formula & symmetry & case & theory & remark & result \\
\hline
substrate-free ZrO$_{2}$ film 6 cation layers thick, cut parallel to the (001) plane of the monoclinic P21/c crystal & - & with 3 H2O taken up on each face per 27 Å² cell & r2SCAN+rVV10 & not checked against measurements & E − E$_{ref}$ (ref.: bulk monoclinic P21/c with isolated H$_{2}$O at 0 K) -146.2 meV per cation \\
HfC & Fm-3m & slip by 1/2[1-10] on (110) & r²SCAN & - & length of the slip vector, b 3.282 Å \\
L12 Al$_{3}$Sc & - & tungsten on the aluminum site & r²SCAN & not checked against measurements & relaxation volume 2.3 Å3; biaxial strain coefficient of the defect formation energy ((001) plane, tensile positive), lowest value over all orientations -46 meV/%; upper bound over defect orientations of the formation energy change per unit tensile biaxial strain in the (001) plane 26 meV/%; lowest slope of formation energy vs. tensile strain among defect orientations, uniaxial stress along [100] -49 meV/%; strain sensitivity of the defect formation energy under [100] uniaxial tensile stress, signed maximum over orientations 11 meV/% \\
180°-twisted (antiparallel) HfS$_{2}$ bilayer whose stacking slides from AbC AcB to AbC BaC & - & sites lettered from the bottom, anions in capitals & LDA & not checked against measurements & 2D stiffness coefficient C11 of a single layer 86.6 N/m; 2D stiffness coefficient C12 of a single layer 15.0 N/m \\
amorphous HfO$_{2}$ with 6.7 OH/nm² & - & bis(ethylcyclopentadienyl)ruthenium adsorbed on a full inhibitor layer of (dimethylamino)trimethylsilane (bound by SiMe3(NMe2) + H* → SiC3H9* + C2H7N; 2.5 per nm²), less one molecule per cell,, 1.19 nm² cell, gas at 10 Pa & transition-state theory on ωB97M-V//r2SCAN+rVV10 & not checked against measurements; one patch of a glass that a learned potential made; with estimated vibrations & log10 θ$_{mol}$,eq (fractional, non-reactive) at 250 °C -3.4 \\
fcc Rh(100) with a thin melt-quenched TaN overlayer & - & layer of 43 atoms per nm², mean of 2 samples, 116 Å² surface cell & PBEsol + Boltzmann transport & the same calculation in r2SCAN missed its lab check; a learned potential made the layer & fraction of drift momentum lost in surface scattering, 1 - p (0 if specular) 0.762; resistivity size-effect coefficient per surface, Δρ × t, thick-film limit 5.11 μΩ cm nm \\
isolated neutral Cu–Br diatomic system & - & lowest electronic state found, relative to the separate atoms & scalar-relativistic CCSD(T) & not checked against measurements & energy relative to the separated atoms at R = 0.25 Å 10337.4 eV; energy relative to the separated atoms at R = 0.8 Å 294.5 eV; energy relative to the separated atoms at R = 0.9 Å 168.5 eV; energy relative to the separated atoms at R = 1 Å 99.78 eV; energy relative to the separated atoms at R = 1.1 Å 60.47 eV; energy relative to the separated atoms at R = 1.2 Å 36.79 eV \\
F-terminated Si(100)-(2×1) (one F per dimer atom) & - & etch step (*Si)2SiF2 + H2O(g) → (*Si)SiF2(OH) + *SiH (H2O breaking the Si-Si back bond; once the site has reacted with 1 F2), 1.18 nm² cell & r2SCAN+rVV10 & not checked against measurements & adsorption energy E$_{ads}$ before reaction (negative = exothermic) -0.56 eV; product energy relative to the separated reactants -1.07 eV; ΔE$_{rxn}$ (separated reactants → product, best site found) -1.12 eV \\